Computed values

According to r2SCAN+rVV10, Te₄O₉ in R-3 has a conduction-band effective mass of 1.10 m_0. At the r²SCAN level, Na₃RhH₆ in Pnma shows a conduction-band effective mass of 0.63 m_0. According to r²SCAN, LiBH₂ in Cm has a conduction-band effective mass of 0.52 m_0. According to r²SCAN, NaTlHgF6 in P42nm has a conduction-band effective mass of 0.51 m_0. At the r2SCAN+rVV10 level, K₃USb₃Se₈ in R-3m shows a conduction-band effective mass of 1.60 m_0. At the r2SCAN+rVV10 level, HgPuCl6 in C2/m shows a conduction-band effective mass of 8.70 m_0. According to r2SCAN+U, Na₂BaFeV₂O₈ in C2/m has a conduction-band effective mass of 3.70 m_0. According to r²SCAN, ZrNb3(PO4)6 in R3 has a conduction-band effective mass of 4.60 m_0.